gaseous V(OiPr)3 (name: triisopropoxovanadium) was studied in binary-encounter-Bethe (BEB) theory on G0W0 levels//ωB97X-D3(BJ) (remark: not checked against measurements), where its ⟨σ_ion v⟩ for Maxwellian electrons at kT_e = 2 eV equals 8.2e-16 m³/s, its ⟨σ_ion v⟩ for Maxwellian electrons at kT_e = 3 eV equals 6.6e-15 m³/s, its ⟨σ_ion v⟩ for Maxwellian electrons at kT_e = 5 eV equals 4.4e-14 m³/s and its ⟨σ_ion v⟩ for Maxwellian electrons at kT_e = 10 eV equals 2.4e-13 m³/s. The (Al_{Hf} + F_{O}) complex in ordered Hf₀.₅Zr₀.₅O₂ (No. 7) (polar orthorhombic phase, Hf and Zr in alternate (001) planes, charge -1, spin 1/2, on the O site with 2 Hf and 1 Zr at a mean 2.11 Å, about C1 symmetry, nucleus: Zr with 7 O at 2.07 to 2.26 Å, 3.52 Å from the atom with the most spin) was studied in HSE06, where its Voronoi atomic spin population ρ equals 0.021 electrons, its atomic s spin population ρ_s (PAW sphere) equals 0.005 electrons and its d-orbital spin population in the atom's PAW sphere equals 0.016 electrons. RhCl3 adsorbed on Si-terminated MnP-type RhSi(011) (axes b < a < c) precovered with 12.6 Si per nm² (1.58 nm² cell) was studied in optB88-vdW//rev-vdW-DF2 (remark: the same calculation in rev-vdW-DF2 missed its lab check on clean surfaces; the surface itself rearranges; the layer rearranges into a higher form than its reference, and a lower one may exist; it may split as it lands; the search may have missed a lower arrangement of the layer), where its adsorbate binding energy (negative = attractive) equals -6.02 eV. Within rev-vdW-DF2, the reaction Al(CH3CH(CH2)CH3)(Me-amd)* → Al(CH3CH(CH2)CH3)* + Me-amd* on Al/Cu-terminated η2-CuAl(001) (axes b < c < a) (Me-amd: N,N'-dimethylacetamidinate) (remark: this method missed its lab check; a much lower path may exist) is found to have an activation energy from the adsorbed reactant of 1.07 eV. Within r2SCAN+rVV10, NaCl-type ZnO with 4.17% Na and 4.17% Ga substitution on the cation sublattice (unstressed, disorder represented by a single Zn₄₄Na₂Ga₂O₄₈ quasirandom cell) is found to have an effective number of nearest neighbors of O of 5.9 and a mean bond length at O sites of 2.123 Å. The (Ge_{Si} + Hf_{Si}) complex in α-quartz SiO₂ (charge -1, spin 1/2, about C1 symmetry, nucleus: Si with 4 O at 1.59 to 1.63 Å, 3.08 Å from the atom with the most spin) was studied in HSE06 (remark: a lower, rearranged state exists; the isotropic part lacks core polarization), where its ²⁹Si HFC A_xx (principal value of smallest magnitude) equals -9.11 MHz, its middle principal silicon-29 HFC value by magnitude equals -9.57 MHz and its largest-magnitude principal value of the ²⁹Si hyperfine tensor equals -11.7 MHz. Within transition-state theory on r2SCAN+rVV10, the reaction Si-CH3 + HBr → Si-Br + CH4 of one molecule with one Si-CH3 bond in organosilicate glass (SiCOH) with one methyl group to three Si (modelled as Si30C10O55H30) (at one 1.83 Å bond picked for a low transition state, with the attacked Si bonded to 3 O and 1 C, and the leaving C to 3 H and 1 Si at angles of 110°, 110° and 112° to the bond) (remark: not checked against measurements; the glass is a bond-switching model; no tunnelling or back reaction) is found to have a base-10 logarithm of the ZPE-inclusive rate prefactor in s⁻¹ at 900 °C of 12.1. Hf at the Mo(110)/TiN(111) coincidence interface with N-terminated TiN (interfacial solute density of one atom per 0.98 nm², 14:13 surface cells in coincidence at 0.8°, TiN side strained by 0.2% and -2.7%) was studied in PBEsol (remark: the same calculation in r2SCAN missed its lab check; an idealized interface, with no sites tried inside the TiN; the fracture surfaces are metastable), where its change in Griffith work of interfacial separation per solute atom (Rice-Wang, negative if embrittling), solute on the TiN fracture surface equals -3.08 eV. Within PBEsol on HSE06 geometries, a Ga dangling bond (backed by three N) with Ge in place of the Ga (charge 0; 0.4 Å into the GaN from the interface at the Ga face (0001) of GaN; nearest its centre are Ge at 0.0 Å, N at 2.0 Å and N at 2.0 Å) in a stack of SiO2 on the polar faces of GaN (remark: atoms' shifts narrowly missed their lab check; one small model of the interface) is found to have a change in N 1s binding energy on introducing the defect (initial-state model, 2-atom average at 2.0 Å from the defect centre) of 0.09 eV, a defect-induced initial-state N 1s core-level shift for one atom 2.1 Å from the defect center of 0.02 eV, a defect-induced initial-state O 1s core-level shift for one atom 3.1 Å from the defect center of 0.05 eV, a change in Ga 2p binding energy on introducing the defect (initial-state model, 5-atom average at 3.1 Å from the defect centre) of 0.04 eV, a change in O 1s binding energy on introducing the defect (initial-state model, 2-atom average at 3.3 Å from the defect centre) of 0.04 eV and a defect-induced initial-state Ga 2p core-level shift for one atom 3.3 Å from the defect center of 0.02 eV. Reacted SiBr4 (split into BrSi (on Co) and 3 × Br (on Co)) on clean Co(0001) surface (adsorption density 1.19 nm⁻²) was studied in r2SCAN on r2SCAN+rVV10 geometries (remark: other products may be lower), where its work function (WF) of the surface with the adsorbed species equals 4.85 eV. Within r2SCAN, an O atom (neighbours Ga at 1.88 Å (which has 3 O), Ga at 1.90 Å (4 O), Ga at 1.95 Å (4 O); 2.96 Å from the defect) at an O vacancy with one H 2.2 Å away (charge 0; as H on metal; the missing O was bonded to 2 In and 1 Ga; the metals nearest to the vacant site are Ga at 1.7 Å, In at 2.0 Å, In at 2.4 Å, Ga at 3.4 Å and Zn at 3.5 Å) in non-crystalline In–Ga–Zn oxide with [In]:[Ga]:[Zn] = 3:1:2 (remark: a learned potential made the glass; this form is never the stable one in HSE06) is found to have a s contribution to the local spin moment in the PAW sphere of 0.005 electrons and a p-electron spin moment of the atom within its PAW sphere of 0.041 electrons. The Mo_{Al} defect in α-Al₂O₃ (charge 0, spin 3/2, about C3 symmetry, nucleus: Al with 6 O at 1.84 to 1.98 Å, 3.53 Å from the atom with the most spin, mean of 3 alike) was studied in PBEsol on HSE06 geometries (remark: the isotropic part lacks core polarization), where its ²⁷Al Fermi contact coupling A_iso equals 5.69 MHz and its axial part b of the aluminum-27 hyperfine interaction (A∥ = A_iso + 2b) equals 0.63 MHz. The Moᵢ defect in zinc-blende BN (uncharged) was studied in HSE06 (partly with r2SCAN force constants) + T-matrix and Boltzmann transport (remark: the same calculation in r2SCAN missed its lab check; rough, as it's largely extrapolated to long waves; from a small supercell, whose images affect the defect strongly), where its lattice part of the thermal conductivity at 300 K with 1 × 10²¹ defects per cm³ equals 45.7 W m⁻¹ K⁻¹. Within HSE06, C interstitial near the nitrided SiO₂/4H-SiC interface on the polar (0001) and (000-1) faces (5.4 Å into the 4H-SiC from interface 2, the C face, (000-1), of 4H-SiC against nitrided SiO2, bonded to 1 C + 2 Si at charge +2, bonded to 4 Si at charge -2) (remark: one site in one model) is found to have a net spin polarization N↑ − N↓ in charge state +1 of 1 μ_B, a shortest bond length of the C atom, to C, charge state +1 of 1.303 Å, an IAO charge of the C atom, charge state +1 of -0.52 e and a Hirshfeld spin moment of the C atom carrying the most spin, charge state +1 of 0.38 μ_B. the aqueous equilibrium [Ce(H2O)9]⁴⁺ + C10H12N2O8⁴⁻ ⇌ [Ce(C10H12N2O8)(H2O)2] + 7 H2O (ligand, in any protonation state: ethylenediaminetetraacetate) was studied in PBE0-D3(BJ)/SMD//B3LYP-D4 with no outer waters (remark: the same calculation in ωB97M-V/SMD missed its lab check; the method's mean absolute error on like measurements is 10.0 log units), where its log10 K_assoc at T = 25 °C equals 76.7. Within r2SCAN, a Zn atom (bonded to 4 O; 2.03 Å from the defect) at an O vacancy (charge +2; the missing O was bonded to 2 In and 2 Zn; nearest metals Zn at 2.0 Å, In at 2.2 Å, Zn at 2.3 Å, In at 2.4 Å and In at 3.6 Å) in indium zinc oxide (amorphous, 2 In per 1 Zn) (remark: such values missed their lab check; a learned potential made the glass; includes a lasting rearrangement of the glass) is found to have a C_Q (e²qQ/h) of ⁶⁷Zn of 45.8 MHz and a quadrupole asymmetry parameter η of 0.51. Zr-doped Zn₂SnO₄ (P₄₁₂₂), 12.5% Zr_Sn, 1.5×10²¹ cm⁻³ (regularly spaced neutral dopants, constrained to the pristine r2SCAN cell, no SO coupling) was studied in r2SCAN (remark: not checked against measurements), where its folding-corrected conduction band slope dE/dk relative to the undoped band's, at the energy one electron per dopant would fill up to equals 1, its spectral weight retained by the unfolded CB at the energy that one electron per dopant would fill it to equals 94 %, its Zr contribution to the conduction band at the energy reached by filling it with one electron per dopant equals 0.9 % and its projected weight of the undoped conduction band on the atom to be replaced, at the level one electron per dopant would reach equals 2.7 %. Within r2SCAN, the (B_{Si} + B_{Si}) complex in 4H-SiC (No. 186) (4H structure, charge state -1, defect point group C1) is found to have an average distance to 3 neighbouring C atoms from the defect B whose closest C is nearer of 1.661 Å, an interatomic distance r(B–C) for the 4th shortest bond at the defect of 1.672 Å and a total spin magnetic moment of 1 μ_B. Within r2SCAN on r2SCAN+rVV10 geometries, a Hf atom (bonded to 4 N, and to O of the surface) of intact adsorbed Hf(NEt2)4 on HfO₂(1̄11) (monoclinic, hydroxylated, 2.3 terminal OH nm⁻² + 2.3 bridging OH nm⁻²) (adsorption density 0.57 nm⁻²) (remark: at best metastable, as a reacted form is lower) is found to have a Bader charge on Hf in the ground state of 2.41 e, a Bader charge of Hf with the core hole (hole charge included) of 2.40 e and a Bader electron gain ΔN of the adsorbate in response to core ionization (overestimates the transferred charge) of 0.17. Within rev-vdW-DF2, an ordered monolayer of the carboxylic acid C7H6O2 (R-COOH → RCOO* + ½ H2, R = phenyl) on bare Pd(111) surface (5.09 × 10¹⁴ molecules/cm², 2 per cell) (remark: this kind of calculation missed its lab check; r2SCAN+rVV10's magnetism here may be an artefact; such changes were mostly too negative; without spin, though the layer may be magnetic) is found to have a Φ_coated − Φ_uncoated of -1.64 eV. Within RPBE, Ta_2 cluster on the clean NiAl(110) surface (best structure from the search, no reaction with the substrate) (remark: the same calculation in r2SCAN+rVV10 missed its lab check) is found to have an energy gain per atom on clustering of isolated adatoms (positive if clustering is favourable) of 0.54 eV, a dissociation energy for loss of one atom as an isolated adatom of 1.07 eV, a formation energy per atom with respect to bulk metal of 2.40 eV and an average binding energy per atom of the supported cluster, free-atom reference (positive = bound) of 5.07 eV. the aqueous cleavage of the Al-O bond of Al(OH)F(H2O)-OAl(OH)2(H2O) (a cluster model of Al2O3) by H3PO4 (3 further explicit waters, etchant at 1 mol/L, a path on which the metal first binds the new group) was studied in ωB97M-V/SMD//B3LYP-D4 (remark: this method missed its lab check; the metal has fewer neighbors than in many solids, so may react far more easily than its film; the metal may hold too few waters; ωB97M-V's barriers on metals are below measured ones; forms with a further bridge, which can be much lower, were left out), where its in vacuo electronic energy contribution to the free energy of activation at 25 °C equals 134.1 kJ/mol, its contribution of implicit solvation to the free energy of activation at 25 °C equals -74.4 kJ/mol, its zero-point energy contribution to the Gibbs free energy of activation at 25 °C equals -1.1 kJ/mol, its thermal enthalpy term in the activation free energy at 25 °C equals -3.2 kJ/mol and its activation entropy term −TΔS‡ at 25 °C equals 5.7 kJ/mol. BAs (F-43m) with a substitutional zinc concentration of 2.3×10²¹ cm⁻³ (6.25% of the boron sublattice) (regularly spaced neutral dopants, constrained to the pristine r2SCAN cell, no SO coupling) was studied in TASK on r2SCAN geometries (remark: the same calculation in HSE06 missed its lab check), where its hole optical mass from rigid-band filling of the pure host to the same carrier concentration equals 0.342 m_0 and its bare plasma energy for the same number of holes in the rigid bands of the undoped host equals 3.03 eV. Within rev-vdW-DF2, the band of the W-Cl stretch of Cl bonded to W (one mode per cell) at the reacting site before the step WCl4* → WCl3* + Cl* (earlier: WCl5 dissociates at its bond to Cl) on clean Ru(0001) surface (slab model with a cell area of 1.0 nm²) (remark: not checked against measurements; other bonds also changed, which the equation doesn't show) is found to have an infrared intensity I_⊥ (per cell, field perpendicular to the surface plane) of 25 km/mol.